Formula  Symmetry  Theory  Ferroelectric double-well depth [meV/atom]  Polarization switching barrier [meV/atom]
zinc telluride  F-43m  r2SCAN+rVV10, an upper bound  0.0  0.0